DFT results

crystal & space group & case & theory & remark & formation energy [eV] \\
\hline
ordered Hf₀.₅Ti₀.₅Si₂ & F222 & point defect V_Si× (next to 3 Hf, 9 Si and 2 Ti), 36-atom supercell, elemental reference states & DFT (PBE) & - & 2.33 \\
ordered Hf₀.₂₅Zr₀.₇₅O₂ & Amm2 & point defect V_O× (site 1 of 6), 24-atom supercell, elemental reference states & DFT (PBEsol) & - & 6.26 \\
barium antimonate & P3̄1m & point defect V_O×, 27-atom supercell, elemental reference states & PBEsol+D3(BJ) & doubtful: it includes the strain energy of another functional's geometry & 3.40 \\
NbW₂MoSe₈ & Pmm2 & point defect Nbᵢ×, 24-atom supercell, elemental reference states & rev-vdW-DF2 & doubtful: the cells may differ in a second way, such as a distortion that only some of them made, so their differences needn't come from the stated change & 1.10 \\
ordered Mg₀.₈Cd₀.₂S & Cm & point defect Liᵢ×, 30-atom supercell, elemental reference states & DFT (PBE) & - & 0.63 \\
Si₃H & - & point defect V_Si× (site 2 of 3) in a sheet, supercell of 32 atoms, under silicon-rich conditions & MACE-MPA-0+D3(BJ) (machine-learned potential) & - & 2.09 \\
Mg3Li2Au & P-3m1 & neutral Mg vacancy (8-fold site), 36-atom cell, from the pure elements & DFT (PBE) & doubtful: it includes the strain energy of another functional's geometry & 1.04 \\
NbWTi2O8 & Cmmm & neutral O vacancy (next to 2 Ti and 1 W), 24-atom cell, from the pure elements & DFT (PBEsol) & - & 5.93 \\
NbW₂MoS₈ & Pmm2 & point defect S_W× (site 1 of 2), 24-atom supercell, elemental reference states & DFT-LDA & doubtful: it includes the strain energy of another functional's geometry & 4.28 \\
NbMoN2 & P-6m2 & neutral C interstitial, 36-atom cell, from the pure elements & optB88-vdW & doubtful: it includes the strain energy of another functional's geometry & 4.07 \\
Al3NO3 & R-3m & neutral N vacancy, 56-atom cell, from the pure elements & DFT (PBEsol) & - & 6.10 \\
NiMoP2 & P63/mmc & neutral P vacancy, 32-atom cell, from the pure elements & DFT-LDA & doubtful: it includes the strain energy of another functional's geometry & 2.89 \\